First-principles data

Calculations on Al substituting for Ga in Hf₂GaAs₃ (space group P4̄m2, #115) (1 out of 8) with DFT-r2SCAN yield an energy of substitution of -0.05 eV.
Calculations on Se substituting for Cl (2-fold site) in H₄CdCN₂OCl₂ (space group P1̄, #2) (1 out of 8) with r²SCAN+rVV10 yield an energy of substitution of 2.88 eV.